SevenNet-0 (machine-learned potential) predicts that Y3Sc2InN6 [Cmmm, orthorhombic] has a lowest ω_opt(Γ) (< 0 if imaginary) of 109.7 cm⁻¹.